Q: What does binary-encounter-Bethe (BEB) theory on Hartree-Fock orbitals with an ωB97M-V threshold give for gaseous Ga(CF3)3 (name: tris(trifluoromethyl)gallium) (remark: not checked against measurements)?
A: The electron-impact ionisation rate coefficient for Maxwellian electrons at kT = 2 eV is 5.2e-17 m³/s, the electron-impact ionisation rate coefficient for Maxwellian electrons at kT = 3 eV is 6.1e-16 m³/s, the electron-impact ionisation rate coefficient for Maxwellian electrons at kT = 5 eV is 6.1e-15 m³/s and the electron-impact ionisation rate coefficient for Maxwellian electrons at kT = 10 eV is 5.1e-14 m³/s.

Task: estimate the HSE06 on r2SCAN geometries result for an O atom (neighbours Ga at 1.85 Å (which has 4 O), Ga at 1.88 Å (4 O), Ga at 1.92 Å (4 O); 2.38 Å from the defect) at an O vacancy (charge +2; the missing O was bonded to 3 Ga; nearest metals Ga at 2.4 Å, Ga at 2.4 Å, Ga at 3.0 Å, Ga at 3.2 Å and Ga at 3.5 Å) in amorphous Ga$_2$O$_3$ (a-Ga$_2$O$_3$) (remark: such values missed their lab check; a learned potential made the glass; includes a lasting rearrangement of the glass).
Answer: ¹⁷O quadrupolar coupling constant C_Q 5.14 MHz and quadrupolar asymmetry parameter η$_Q$ 0.57

Task: estimate the PBEsol result for P21/c ZrO$_2$ with 3.12% of the cations replaced by Zn, charge-balanced by O vacancies at 1.56% site concentration (clamped to the polar phase's (111) plane at +2% biaxial strain, in its own lowest orientation, one quasi-random Zr31ZnO63 cell) (remark: not checked against measurements).
Answer: calculated band-gap energy (counting any defect levels) 3.53 eV

Q: What does HSE06 give for wurtzite Al0.75Sc0.25N with Y on 4.17% of the cation sites (stress-free, one quasi-random Al34Sc12Y2N48 cell)?
A: The longitudinal bulk acoustic wave velocity along the c axis, open circuit is 9.05 km s⁻¹.

Task: estimate the r2SCAN+rVV10//rev-vdW-DF2 result for the surface reaction CH$_3$NH_ads → CH$_3$_ads + NH_ads over Cu(111) (remark: not checked against measurements).
Answer: ΔE$_r$ (each adsorbed species calculated separately) 0.24 eV

Task: estimate the RPBE//r2SCAN+rVV10 result for the etch step *Al + *Cl → AlCl(g) (the Al is an adatom, and takes Cl from the terrace) on (111) surface of aluminum carrying 0.9 Cl per nm² on the terrace (1.10 nm² cell) (remark: not checked against measurements).
Answer: net reaction energy after product desorption 0.56 eV, energy of reaction to the adsorbed products, desorption energy not included -0.06 eV, desorption energy of the volatile product 0.62 eV, E(adsorbed product, lowest form found) − E(reactant state) -0.58 eV and E$_{des}$ of the product from its lowest-energy adsorbed state found 1.14 eV

Task: estimate the HSE06 ΔSCF on r2SCAN+rVV10 geometries result for a surface O atom (bonded to 3 Al, and to Hf of the adsorbate; level with the adsorbate-free surface's top heavy atom; one of 3 alike) beside intact adsorbed Hf(NEtMe)4 on pristine α-Al$_2$O$_3$(0001) (coverage 0.73 per nm²) (remark: its lab check passed, but had no case like this).
Answer: O 1s binding energy (referenced to the vacuum level of the adsorbate-free surface, calibrated to one measured line) 535.65 eV and XPS chemical shift of O 1s from the substrate component 0.41 eV

Q: What does rev-vdW-DF2//r2SCAN+rVV10 give for the reaction H* + H* → H2(g) (recombinative desorption) at the two atoms of one dimer (Ge-H and Ge-H) on hydrogen-passivated germanium (001) surface with 2×1 periodicity (2.56 nm² cell) (remark: not checked against measurements)?
A: The energy of reaction to the separated products is 0.97 eV, the E$_{rxn}$, adsorbed final state, no desorption is 0.92 eV and the desorption energy of the gas-phase product is 0.06 eV.

Q: What does r2SCAN+rVV10 give for the reaction O-H* + RuCp2 → O-Ru(C5H5)* + CpH (RuCp2 = bis(cyclopentadienyl)ruthenium) at a full inhibitor layer of (dimethylamino)trimethylsilane (bound by SiMe3(NMe2) + H* → SiC3H9* + C2H7N; 0.7 per nm²) on methylated amorphous SiO2 (a model of SiOCH), with 2.8 Si-CH3 and 1.4 OH per nm² (1.45 nm² cell) (remark: not checked against measurements; one patch of a glass that a learned potential made; the slab may have a lower form)?
A: The ΔE$_{TS}$ (vs. separated reactants) is 1.92 eV, the E$_{TS}$ − E$_{IS}$, with the adsorbed state as initial state (IS) is 2.53 eV, the transition-state destabilization by the inhibitor (positive if raised), inhibited minus uninhibited surface at their respective best sites is 0.57 eV, the ΔE$_r$ for forming the adsorbed products from the non-interacting reactants is 1.07 eV and the ΔE$_{rxn}$ (separated reactants → separated products) is 2.59 eV.

Q: What does HISS give for missing O atom with H added, near the boundary of amorphous HfO$_2$ on amorphous SiO$_2$ (1.2 Å into the amorphous HfO2 from interface 1) (remark: one site in one model; the passivant doesn't stay bonded at the defect; includes a wider rearrangement of the stack; the same calculation in HSE06 missed its lab check)?
A: The +3/+1 CTL referenced to the VBM of amorphous HfO$_2$ is 3.57 eV.

Q: What does rev-vdW-DF2 give for the surface reaction AlH(CH$_3$)$_2$Cl* + Ti(CH$_3$)Cl$_2$* → Al(CH$_3$)$_2$Cl* + TiH(CH$_3$)Cl$_2$* on the Al-terminated γ-TiAl(110) surface (remark: the saddle is only one stage's, and another may be higher; the barrier may be far too high, as the path may not begin at the reactant's lowest pose; the path may not begin at the reactant's pose; DFT didn't follow the whole path)?
A: The d(Al–H) at the transition state for the bond being cleaved is 1.82 Å, the d(H–Ti) at the transition state for the incipient bond is 2.61 Å, the modulus of the imaginary harmonic frequency of the transition structure on a rigid slab is 361 cm^-1, the net adsorbate charge at the transition state from Bader analysis is -2.22 e and the zero-point vibrational energy correction to the forward reaction barrier is 0.02 eV.

Task: estimate the r2SCAN+rVV10 result for a Cl atom (in AlCl2; bonded to Al, and to Ru of the surface) of reacted AlCl3 (split into AlCl2 (on Ru) and Cl (on Ru)) on bare Ru(0001) (coverage 0.99 per nm²) (remark: other products may be lower).
Answer: bond distance R(Cl–Al) 2.26 Å, d(Cl–Ru_surf) 2.49 Å and z coordinate relative to the highest non-hydrogen atom of the slab without adsorbate 2.5 Å